First-principles data

Crystal; Symmetry; Method; Result
Ca4RuGa; C2/c; r2SCAN; "absorptive part of the interband relative permittivity at 3 eV 7.8; absorptive part of the interband relative permittivity at 5 eV 3.9"
LaPd3Al2; Cmcm; r2SCAN; "unscreened Drude plasma energy 3.80 eV; smallest eigenvalue of the unscreened plasma frequency tensor 2.98 eV; lowest plasmon excitation energy 12.63 eV; −ε1/ε2 at 633 nm 0.49; solar energy absorption of an opaque layer 38 %; visible light transmission (VLT) through a 10 nm film 33 %"